We ran r2SCAN on orthorhombic ZrGeSiN4 (Imma, no. 74) (remark: doubtful) and found that its hole effective mass (harmonic mean over directions) is 0.741 m0.
We ran r2SCAN on monoclinic magnesium cadmium mercury telluride Mg3Cd2HgTe6 (Cm, no. 8) (+1.5% uniaxial strain along [100]) and found that its hole effective mass (harmonic mean over directions) is 0.350 m0, its ΔE vs. the undeformed cell is 0.899 meV/atom and its uniaxial stress (+ tensile, − compressive) is 0.579 GPa.
When Mg3TeSe2 (Immm) (-1% biaxial strain in the (010) plane) is calculated with PBEsol, the hole effective mass (harmonic mean over directions) is 0.433 m0, the ΔE vs. the undeformed cell is 1.931 meV/atom and the average in-plane stress (tensile positive) is -1.392 GPa.
When monoclinic CoAsO4 (P2/m, no. 10) is calculated with rev-vdW-DF2, the hole effective mass (harmonic mean over directions) is 3.698 m0, the G_VRH is 52.48 GPa, the E_Hill is 128.7 GPa and the νH is 0.226.
We ran BEEF-vdW on monoclinic HgLi2SiS3Se (Cm, no. 8) and found that its hole effective mass (harmonic mean over directions) is 1.536 m0.
We ran r2SCAN+D3(BJ) on orthorhombic stannous oxide (Pmn2_1, no. 31) and found that its hole effective mass (harmonic mean over directions) is 0.721 m0.
When trigonal mercuric selenide (P3_221, no. 154) (+0.8% uniaxial strain along [1-100]) is calculated with TASK, the hole effective mass (harmonic mean over directions) is 1.359 m0. Measurements on unstrained HgSe (zinc blende, F-43m) find a hole mass of 0.78 m_e (single value).
We ran r2SCAN on rhombohedral cesium triiodide (R-3m, no. 166) and found that its hole effective mass (harmonic mean over directions) is 1.651 m0.
We ran mBEEF on trigonal Ag2PbC2O6 (P-3, no. 147) (on the lattice of CaAg2C2O6) and found that its hole effective mass (harmonic mean over directions) is 3.996 m0.
When monoclinic hafnium zirconium titanium oxide Hf2ZrTiO8 (C2/m, no. 12) is calculated with GAM, the hole effective mass (harmonic mean over directions) is 2.360 m0.
When SbInF6 (R-3) (-0.75% biaxial strain in the (0001) plane) is calculated with PBEsol (remark: doubtful), the hole effective mass (harmonic mean over directions) is 1.484 m0.
When KGeP (P63mc) is calculated with PBEsol, the hole effective mass (harmonic mean over directions) is 0.322 m0.
We ran r2SCAN+D3(BJ) on monoclinic InGeS3 (C2/m, no. 12) (at 1 GPa) (remark: doubtful) and found that its hole effective mass (harmonic mean over directions) is 0.791 m0.
We ran LDA on CaPbTeO6 (P312) (on the lattice of SrPbTeO6) and found that its hole effective mass (harmonic mean over directions) is 4.580 m0.
We ran HSE06+D3 on orthorhombic C6H11NO2 (Pna2_1, no. 33) (at 6 GPa) (remark: doubtful) and found that its hole effective mass (harmonic mean over directions) is 1.583 m0.
We ran r2SCAN on hexagonal titania (P6_3/mmc, no. 194) (remark: doubtful) and found that its hole effective mass (harmonic mean over directions) is 1.478 m0. Measurements on TiO2 (anatase, I41/amd) find a hole mass of 0.8 m_e.
We ran HSE06+D3(BJ) on triclinic C14H18Br2N2Pd (P-1, no. 2) (at 2 GPa) (remark: doubtful) and found that its hole effective mass (harmonic mean over directions) is 3.768 m0.
When C2F3N (Cmc21) (at 3 GPa) is calculated with rVV10 (remark: doubtful), the hole effective mass (harmonic mean over directions) is 5.478 m0.
We ran mBEEF on Nb2Se5 (Pmmn) and found that its hole effective mass (harmonic mean over directions) is 0.879 m0.
We ran r2SCAN+D3(BJ)-ATM on rhombohedral C3H12AlN (R3m, no. 160) (at 2 GPa) (remark: doubtful) and found that its hole effective mass (harmonic mean over directions) is 2.957 m0.
When C14H4S12 (P-1) is calculated with rVV10 (remark: doubtful), the hole effective mass (harmonic mean over directions) is 1.405 m0.
When trigonal sodium lithium zinc telluride NaLiZnTe2 (P3m1, no. 156) (+1.5% biaxial strain in the (0001) plane) is calculated with mTASK, the hole effective mass (harmonic mean over directions) is 0.575 m0.
When C6H14N8NiO2 (P21/c) (at 4 GPa) is calculated with mTASK (remark: doubtful), the hole effective mass (harmonic mean over directions) is 3.970 m0.
When Fr2NiH4 (I4/mmm) (at 4.5 GPa) is calculated with r2SCAN (remark: doubtful), the hole effective mass (harmonic mean over directions) is 6.133 m0.
When tetragonal Y2SeO6 (I-42m, no. 121) (-3% biaxial strain in the (110) plane, other dimensions held) is calculated with AM05 (remark: doubtful), the hole effective mass (harmonic mean over directions) is 1.792 m0.
When Ruddlesden-Popper barium orthostannate (I4/mmm, no. 139) is calculated with LDA, the hole effective mass (harmonic mean over directions) is 1.627 m0 and the median energy of optical excitations is 8.080 eV.
When tetragonal Na2CsSbSe4 (I-42m, no. 121) (+0.8% uniaxial strain along [100]) is calculated with mBEEF, the hole effective mass (harmonic mean over directions) is 3.587 m0, the ΔE vs. the undeformed cell is -0.080 meV/atom and the uniaxial stress (+ tensile, − compressive) is 0.254 GPa.
We ran PBEsol+D3(BJ) on orthorhombic Zn3STe2 (C222, no. 21) (remark: doubtful: the gap is so narrow that the bands may be inverted) and found that its hole effective mass (harmonic mean over directions) is 0.339 m0.
When triclinic C14H12F12I2N2 (P-1, no. 2) (at 2 GPa) is calculated with r2SCAN (remark: doubtful), the hole effective mass (harmonic mean over directions) is 4.102 m0.
When monoclinic Si2HCl5 (P2_1/c, no. 14) is calculated with LDA, the hole effective mass (harmonic mean over directions) is 3.266 m0.
When wolframite-type magnesium molybdate is calculated with PBEsol (remark: doubtful), the hole effective mass (harmonic mean over directions) is 2.957 m0.
We ran TASK on BaSr3O4 (Pm-3m) and found that its hole effective mass (harmonic mean over directions) is 0.937 m0.